Simulation summary

We ran r²SCAN on GaAlB2O5 (P1) (no spin) and found that its density is 3.15 g/cm³ and its cohesive energy is 6.06 eV/atom.
When Li3Sr3MgGa5Al8N16 (P1) is calculated with r²SCAN, the density is 4.26 g/cm³, the energy above competing phases is 87 meV/atom and the cohesive energy is 4.71 eV/atom.
When CaAl3 (P63/mmc) is calculated with r²SCAN, the density is 2.47 g/cm³, the energy above competing phases is 12 meV/atom, the cohesive energy is 3.47 eV/atom and the states at Fermi level is 0.42 per eV per atom.
We ran r2SCAN+rVV10 on ScTiSb (P-62m) and found that its density is 5.66 g/cm³, its energy above competing phases is 64 meV/atom, its cohesive energy is 4.74 eV/atom and its states at Fermi level is 0.13 per eV per atom.
When KTaMoO6 (Cc) is calculated with r²SCAN, the density is 4.72 g/cm³, the energy above competing phases is 7 meV/atom and the cohesive energy is 6.07 eV/atom.
When Se4N4 (C2/c) is measured, the density is 4.2 g/cm³ (monoclinic). We ran r2SCAN+rVV10 on tetraselenium tetranitride (C2/c) and found that its density is 4.26 g/cm³, its energy above competing phases is 832 meV/atom and its cohesive energy is 2.94 eV/atom.
We ran r2SCAN+U on Ba2NdFeO6 (Fm-3m) and found that its density is 6.51 g/cm³ and its energy above competing phases is 32 meV/atom.
We ran r²SCAN on Ti7Ta5Pd16 (P4/mmm) and found that its density is 11.10 g/cm³, its energy above competing phases is 22 meV/atom, its cohesive energy is 5.46 eV/atom and its states at Fermi level is 0.59 per eV per atom.
When Cu5Sc3In2O10 (C222_1) is calculated with r²SCAN, the density is 5.33 g/cm³, the energy above competing phases is 36 meV/atom and the cohesive energy is 5.29 eV/atom.
When Y2SeS2 (Immm) is calculated with r2SCAN+rVV10, the density is 3.91 g/cm³, the energy above competing phases is 14 meV/atom and the cohesive energy is 5.85 eV/atom.
When V3O7 (C2/c) is measured, the density is 3.46 g/cm³ (single crystal, macroscopic density). When trivanadium heptoxide (Pmmn) is calculated with r²SCAN, the density is 3.54 g/cm³, the energy above competing phases is 40 meV/atom and the cohesive energy is 5.88 eV/atom.
When Ac2FeAlO6 (Fm-3m) is calculated with r²SCAN, the density is 8.72 g/cm³, the energy above competing phases is 13 meV/atom and the cohesive energy is 6.41 eV/atom.
When CsAsSe6 (Pmn2_1) is calculated with r2SCAN+rVV10, the density is 4.22 g/cm³, the energy above competing phases is 75 meV/atom and the cohesive energy is 2.82 eV/atom.
We ran r²SCAN on Sc2Mg2Zr2Nb4NiAl9 (R-3m) and found that its density is 4.74 g/cm³, its energy above competing phases is 53 meV/atom, its cohesive energy is 4.70 eV/atom and its states at Fermi level is 0.45 per eV per atom.
When ZnBe3O4 (I-42m) is calculated with r²SCAN, the density is 4.08 g/cm³ and the cohesive energy is 5.57 eV/atom.
When Ir4Si3As2Te3 (P-1) is calculated with r2SCAN+rVV10, the density is 10.32 g/cm³, the energy above competing phases is 23 meV/atom and the cohesive energy is 5.40 eV/atom.
When LiPaO3 (R-3) is calculated with r2SCAN+rVV10, the density is 6.98 g/cm³, the energy above competing phases is 232 meV/atom and the cohesive energy is 6.63 eV/atom.
When MgRu3 (P-3m1) is calculated with r²SCAN, the density is 9.34 g/cm³, the cohesive energy is 5.06 eV/atom and the states at Fermi level is 0.675 per eV per atom.
We ran r²SCAN on Li4MgIn2GeTe4S4 (P-42m) and found that its density is 3.90 g/cm³, its energy above competing phases is 73 meV/atom and its cohesive energy is 3.27 eV/atom.
We ran r2SCAN+U on Ba3Cu3Sc3InO12 (I222) and found that its density is 5.75 g/cm³ and its energy above competing phases is -3 meV/atom.
When TlAsF6 (R-3m) is calculated with r²SCAN, the density is 5.25 g/cm³, the energy above competing phases is -172 meV/atom and the cohesive energy is 3.61 eV/atom.
When Ba2Cu2(SO4)Se2 (C2) is calculated with r²SCAN, the density is 5.43 g/cm³, the energy above competing phases is 78 meV/atom and the cohesive energy is 4.58 eV/atom.
We ran r²SCAN on Hf2ZrTa2Fe2Os5Ir3Al5 (C2) and found that its density is 14.45 g/cm³, its energy above competing phases is 58 meV/atom and its cohesive energy is 6.87 eV/atom.
When SrCa3Cu4N4 (Imm2) is calculated with r²SCAN, the density is 4.30 g/cm³, the energy above competing phases is 18 meV/atom and the cohesive energy is 4.18 eV/atom.
We ran r2SCAN+rVV10 on Pt2Cu (Pnma) and found that its density is 17.92 g/cm³, its energy above competing phases is 14 meV/atom, its cohesive energy is 5.59 eV/atom and its states at Fermi level is 0.76 per eV per atom.
We ran r2SCAN+rVV10 on Hf7N8 (R-3m) and found that its density is 12.81 g/cm³, its energy above competing phases is 83 meV/atom, its cohesive energy is 7.58 eV/atom and its states at Fermi level is 0.08 per eV per atom.
When Zr31RuO64 (P-42m) is calculated with r²SCAN, the density is 6.09 g/cm³, the energy above competing phases is 44 meV/atom and the cohesive energy is 7.41 eV/atom.
We ran r²SCAN on ZnGa2SnAs4 (I-42m) and found that its density is 5.39 g/cm³, its energy above competing phases is 5 meV/atom and its cohesive energy is 3.09 eV/atom.
We ran r2SCAN+rVV10 on TiPtSi (F-43m) and found that its density is 8.97 g/cm³, its energy above competing phases is 35 meV/atom and its cohesive energy is 6.32 eV/atom.
We ran r2SCAN+rVV10 on CsSc12Si2Te12 (P21/m) and found that its density is 4.94 g/cm³, its energy above competing phases is 37 meV/atom, its cohesive energy is 4.68 eV/atom and its states at Fermi level is 0.53 per eV per atom.
We ran r²SCAN on BeThO3 (Pm-3m) and found that its density is 9.94 g/cm³, its energy above competing phases is 395 meV/atom and its cohesive energy is 6.96 eV/atom.
When Hf2ZrNbWC5 (R3m) is calculated with r²SCAN, the density is 11.07 g/cm³, the energy above competing phases is 42 meV/atom, the cohesive energy is 7.86 eV/atom and the states at Fermi level is 0.29 per eV per atom.